Calculations on a (1 1 0)-oriented surface of Nb (11.7 Å film) with DFT-PBEsol (remark: doubtful: it includes the strain energy of another functional's geometry) yield a surface formation energy of 2.33 J/m^2. As measured, Nb (Im-3m) has a mean surface energy of 2.21 J/m² (at melting point, in vacuum, zero creep).
With revTPSS, we obtain for a nanosheet of rhombohedral BiI<sub>3</sub> (R-3) (2 layers) an EA of 3.89 eV.
Calculations on a (1 0 0)-oriented surface of Ga<sub>4</sub>AlAs<sub>4</sub>Sb (Imm2) (8.3 Å film) with DFT-PBE yield an EA of 3.98 eV.
With vdW-DF-cx, we obtain for the (110) surface of SrSi2 (I41/amd) (4.6 Å film) (remark: doubtful: it includes the strain energy of another functional's geometry) a surface formation energy of 0.90 J/m^2.
Calculations on a neutral N vacancy (site 5 of 8) in ScB7N8 (Cm) (48-atom cell) with DFT-PBE yield a calculated energy of the lowest unoccupied state relative to the highest occupied state of 0.000 eV.
Calculations on a nanosheet of Pt<sub>4</sub>SeS<sub>3</sub>Te<sub>4</sub> with HSE06@PBE yield a calculated band-gap energy of 1.42 eV.
With DFT-PBE, we obtain for a (1 1 0)-oriented surface of Mn<sub>3</sub>Al (Fm-3m) (4.0 Å film) (remark: not the ground state; doubtful: the reference from which the result counts may be unsound) a surface formation energy of 1.82 J/m^2.
Calculations on In3Sn (Cmmm) with DFT-PBE yield an electronic density of states near the Fermi level (within about 0.4 eV) of 0.475 states/eV per atom.
Calculations on a nanosheet of PdTa<sub>2</sub>S<sub>4</sub>Se<sub>2</sub> with DFT-PBE (remark: doubtful) yield a work function of 5.29 eV.
With DFT-PBEsol, we obtain for the (001) surface of C54 TiGe2 (Fddd) (4.4 Å film) a surface formation energy of 1.59 J/m^2.
With DFT-PBE, we obtain for a nanosheet of Cr<sub>2</sub>AsPS<sub>8</sub> an ionization energy of 5.81 eV.
With DFT-PBEsol, we obtain for ordered Ta<sub>0.5</sub>Nb<sub>0.5</sub>C (P-6m2) a c<sub>13</sub> of 152.4 GPa, a c<sub>33</sub> of 739.8 GPa and a c<sub>44</sub> of 65.96 GPa.
With PET-OMat-S (machine-learned potential), we obtain for Pd<sub>2</sub>LiBi (P4/mmm) a c<sub>44</sub> of 24.60 GPa and a Poisson's ratio (Hill) of 0.409.
With DFT-PBEsol, we obtain for a (0001)-oriented surface of hexagonal VSi<sub>2</sub> (6.3 Å film) a surface formation energy of 2.36 J/m^2.
Calculations on a (11-20)-oriented surface of Al<sub>2</sub>GaP<sub>2</sub>As (P3m1) (5.9 Å film) with DFT-r2SCAN yield a surface formation energy of 0.98 J/m^2.
Calculations on SnSi<sub>2</sub>C<sub>3</sub> (Imm2) with DFT-PBE (remark: without LO-TO splitting) yield an ω<sub>max</sub>(Γ) of 809 cm⁻¹.